DFT results

crystal  case  theory  remark  result
the reaction NiHCl* + H* → NiCl* + H2* on Al-terminated Ni2Al3(10-11)  -  r2SCAN+rVV10//rev-vdW-DF2  the same calculation in rev-vdW-DF2 missed its lab check; the saddle is only one stage's, and another may be higher; DFT didn't follow the whole path; the top lies below the separated reactants or products  activation barrier from the separately adsorbed reactants 0.81 eV
MoO2Br2* + H* → MoO2Br* + HBr* on Mo(321) predosed to 10.8 H per nm²  1.11 nm² cell  RPBE//rev-vdW-DF2  it may split as it lands; a ligand has nearly left the adsorbed molecule; the layer rearranges into a higher form than its reference, and a lower one may exist; close to its periodic image, so may depend on the cell's size; the path's real top is probably higher; only an estimate, as no saddle converged  activation barrier from the separately adsorbed reactants 1.91 eV
the reaction TiCpCl3* + H* → TiCpCl2* + HCl* on Si/Ti-terminated Ti5Si3(0001)  -  RPBE//rev-vdW-DF2  the program warned about an electronic state; the path's real top is probably higher; only an estimate, as no saddle converged  activation barrier from the separately adsorbed reactants 1.90 eV
SiH4* + Cl* → SiH3* + HCl* on Ir(111) predosed to 7.8 Cl per nm²  1.03 nm² cell  r2SCAN+rVV10//rev-vdW-DF2  the same calculation in rev-vdW-DF2 missed its lab check on clean surfaces' barriers; a pose with a barely broken bond is lower; an adsorbed state may be short-lived; only a state on top of the layer, and a chemisorbed one may have been missed; it may split as it lands; the search may have missed a lower arrangement of the layer; only an estimate, as no saddle converged; the top lies below the separated reactants or products  activation barrier from the separately adsorbed reactants -0.92 eV
reaction Cu(acac)2* + H* → Cu(acac)* + Hacac* on Al-terminated θ-CuAl2(001) precovered with 16.4 H per nm²  1.83 nm² cell, Hacac: acetylacetone (enol), acac: acetylacetonate  rev-vdW-DF2  this method missed its lab check on clean surfaces' barriers; the surface itself rearranges; the layer rearranges into a higher form than its reference, and a lower one may exist; may include a further rebuilding of the surface; only an estimate, as no saddle converged; further bonds break past the saddle  activation barrier from the separately adsorbed reactants 1.95 eV
reaction CHCCHCHCHCCH* + O* → CHCCHCHCHCC* + OH* on the Rh(100) surface  -  r2SCAN+rVV10//rev-vdW-DF2  the same calculation in rev-vdW-DF2 missed its lab check  activation barrier from the separately adsorbed reactants 1.45 eV
the reaction ZrBr4* + AlCl3* → AlBrCl3* + ZrBr3* on Al-terminated D023-ZrAl3(110)  -  RPBE//rev-vdW-DF2  a lower path, on which other bonds change too, may exist; a reactant or product has no intact minimum  activation barrier from the separately adsorbed reactants 2.30 eV
reaction Pt(CH2CHCH2)2* + H* → Pt(CH2CHCH2)* + CH3CHCH2* on the Pt(111) surface  -  optB88-vdW//rev-vdW-DF2  the same calculation in rev-vdW-DF2 missed its lab check; the saddle is only one stage's, and another may be higher; DFT didn't follow the whole path  activation barrier from the separately adsorbed reactants 1.02 eV
MoO2Br2* + SiCl3* → MoO2Br* + SiBrCl3* over the Mo/Si-terminated (110) surface of the tetragonal polymorph of MoSi2  -  rev-vdW-DF2  this method missed its lab check  activation barrier from the separately adsorbed reactants 0.74 eV
reaction Ru(C6H6)(chd)* + O* → Ru(C6H6)* + cyclo[CH(O)CH2CH2CHCHCH]* on Ru(10-11)  chd: 1,3-cyclohexadiene  rev-vdW-DF2  this method missed its lab check; the path may rise further; only an estimate, as no saddle converged  activation barrier from the separately adsorbed reactants 1.54 eV
the reaction Al(N(CH3)2)3* + NiCl2* → Al(N(CH3)2)3Cl* + NiCl* on Al-terminated NiAl(100)  -  RPBE//rev-vdW-DF2  close to its periodic image, so may depend on the cell's size  activation barrier from the separately adsorbed reactants 1.15 eV
the reaction Ti(N(CH3)2)4* + H* → Ti(N(CH3)2)3* + HN(CH3)2* on Si/Ti-terminated C54-TiSi2(131) (axes a < b < c)  -  rev-vdW-DF2  this method missed its lab check; only an estimate, as no saddle converged  activation barrier from the separately adsorbed reactants 0.84 eV
the reaction Co(acac)3* + H* → Co(acac)2* + Hacac* on Co/Si-terminated CoSi2(110)  Hacac: acetylacetone (enol), acac: acetylacetonate  RPBE//rev-vdW-DF2  only an estimate, as no saddle converged  activation barrier from the separately adsorbed reactants 0.78 eV
the reaction H2* + Cl* → HCl* + H* on Al/Ir-terminated IrAl(110) precovered with 7.8 Cl per nm²  1.02 nm² cell  rev-vdW-DF2  this method missed its lab check on clean surfaces' barriers; the layer rearranges into a higher form than its reference, and a lower one may exist  activation barrier from the separately adsorbed reactants 1.00 eV; reverse activation barrier from the separately adsorbed products 1.53 eV
reaction Sc(Me-amd)2* + H* → Sc(Me-amd)* + HMe-amd* on Sc/Si-terminated ScSi(010) (axes c < a < b)  HMe-amd: N,N'-dimethylacetamidine, Me-amd: N,N'-dimethylacetamidinate  RPBE//rev-vdW-DF2  the saddle is only one stage's, and another may be higher; DFT didn't follow the whole path  activation barrier from the separately adsorbed reactants 2.65 eV
reaction Hf(MeCp)2(NH)* + H* → Hf(MeCp)(NH)* + MeCpH* on Hf/N-terminated HfN(100)  MeCpH: 1-methylcyclopentadiene  optB88-vdW//rev-vdW-DF2  the same calculation in rev-vdW-DF2 missed its lab check; an adsorbate's ring lies on the surface, and has nearly left its metal; the barrier may be far too high, as the path may not begin at the reactant's lowest pose; only an estimate, as no saddle converged  activation barrier from the separately adsorbed reactants 1.55 eV
elementary step AlI2(ads) + CuCl(ads) → AlClI2(ads) + Cu(ads) on η2-CuAl(001) (Al/Cu termination, axes b < c < a)  -  optB88-vdW//rev-vdW-DF2  the same calculation in rev-vdW-DF2 missed its lab check  activation barrier from the separately adsorbed reactants 0.38 eV
elementary step Ti(CH3)Cl3* + AlH3* → Ti(CH3)Cl2* + AlH3Cl* on Al-terminated Al3Ti(110)  -  r2SCAN+rVV10//rev-vdW-DF2  the same calculation in rev-vdW-DF2 missed its lab check  activation barrier from the separately adsorbed reactants 0.72 eV
reaction PtCl2(CO)2* + Si* → PtCl(CO)2* + SiCl* on Si-terminated PtSi(011) (axes b < a < c) precovered with 15.8 Si per nm²  1.58 nm² cell  rev-vdW-DF2  this method missed its lab check on clean surfaces' barriers; the surface itself rearranges; an adsorbed state may be short-lived; the search may have missed a lower arrangement of the layer; a lower path, on which other bonds change too, may exist; the barrier may be too low, as DFT didn't follow the whole path; DFT didn't follow the whole path; further bonds break past the saddle  activation barrier from the separately adsorbed reactants 1.09 eV
reaction ZrCp2Cl2* + SiH3* → ZrCp2Cl* + SiH3Cl* on Si-terminated ZrSi2(021) (axes c < a < b)  -  RPBE//rev-vdW-DF2  the barrier may be far too high, as the path may not begin at the reactant's lowest pose  activation barrier from the separately adsorbed reactants 1.40 eV
the reaction W(C6H6)2* + O* → W(C6H6)* + cyclo[CH(O)CHCHCHCHCH]* on W(110)  -  optB88-vdW//rev-vdW-DF2  the same calculation in rev-vdW-DF2 missed its lab check; only an estimate, as no saddle converged  activation barrier from the separately adsorbed reactants 1.37 eV
Co(acac)3(a) + O(a) = Co(acac)2(a) + CH3C(O)2CHC(CH3)O(a) on Co(0001)  acac: acetylacetonate  r2SCAN+rVV10//rev-vdW-DF2  the same calculation in rev-vdW-DF2 missed its lab check; its magnetic state may differ from rev-vdW-DF2's; the barrier may be far too high, as the path may not begin at the reactant's lowest pose; DFT didn't follow the whole path  activation barrier from the separately adsorbed reactants 1.87 eV
reaction TiCl4* + Al* → TiCl3* + AlCl* on Al-terminated γ-TiAl(110) precovered with 17.5 Al per nm²  1.37 nm² cell  rev-vdW-DF2  this method missed its lab check on clean surfaces' barriers; the barrier may be too low, as DFT didn't follow the whole path; DFT didn't follow the whole path  activation barrier from the separately adsorbed reactants 0.30 eV
the reaction RuCl(CO)3* + AlH3Cl* → RuHCl(CO)3* + AlH2Cl* on Al/Ru-terminated RuAl(110)  -  rev-vdW-DF2  this method missed its lab check; further bonds break past the saddle  activation barrier from the separately adsorbed reactants 0.70 eV